Simulation summary

## In$_3$Rh$_2$TiZr$_2$ (No. 38)
DFT (r2SCAN) results
absorption of a small sphere in water (400 to 700 nm): 14 μm²/μm³
absorption of a small sphere in water (700 to 1350 nm): 4.0 μm²/μm³

## LaMgPt (P-62m)
DFT (r2SCAN) results
absorption of a small sphere in water (400 to 700 nm): 25 μm²/μm³
absorption of a small sphere in water (700 to 1350 nm): 5.9 μm²/μm³

## Ga$_6$RhSr (No. 123)
DFT (r2SCAN) results
absorption of a small sphere in water (400 to 700 nm): 17 μm²/μm³
absorption of a small sphere in water (700 to 1350 nm): 4.9 μm²/μm³

## YSrBa$_2$S$_4$ (No. 10)
r²SCAN+rVV10 results
absorption of a small sphere in water (400 to 700 nm): 1.2 μm²/μm³
absorption of a small sphere in water (700 to 1350 nm): 28 μm²/μm³

## NbZrN$_2$ (No. 57)
DFT (r2SCAN) results
absorption of a small sphere in water (400 to 700 nm): 12 μm²/μm³
absorption of a small sphere in water (700 to 1350 nm): 10 μm²/μm³

## Zn$_3$FeZr$_2$ (No. 166)
DFT (r2SCAN) results
absorption of a small sphere in water (400 to 700 nm): 17 μm²/μm³
absorption of a small sphere in water (700 to 1350 nm): 4.5 μm²/μm³

## LaRuC2 (Amm2)
DFT (r2SCAN) results
absorption of a small sphere in water (400 to 700 nm): 15 μm²/μm³
absorption of a small sphere in water (700 to 1350 nm): 4.7 μm²/μm³

## Ga$_9$InAg$_3$ (No. 12)
DFT (r2SCAN) results
absorption of a small sphere in water (400 to 700 nm): 5.4 μm²/μm³
absorption of a small sphere in water (700 to 1350 nm): 1.3 μm²/μm³

## Ga12Al6Ge (R-3)
DFT (r2SCAN) results
absorption of a small sphere in water (400 to 700 nm): 6.5 μm²/μm³
absorption of a small sphere in water (700 to 1350 nm): 1.4 μm²/μm³

## Mg8RuAg2 (Immm)
DFT (r2SCAN) results
absorption of a small sphere in water (400 to 700 nm): 15 μm²/μm³
absorption of a small sphere in water (700 to 1350 nm): 4.6 μm²/μm³

## Ni$_2$CaAs$_2$ (No. 129)
DFT (r2SCAN) results
absorption of a small sphere in water (400 to 700 nm): 26 μm²/μm³
absorption of a small sphere in water (700 to 1350 nm): 6.6 μm²/μm³

## Au6InGa (P4/mmm)
DFT (r2SCAN) results
absorption of a small sphere in water (400 to 700 nm): 23 μm²/μm³
absorption of a small sphere in water (700 to 1350 nm): 2.9 μm²/μm³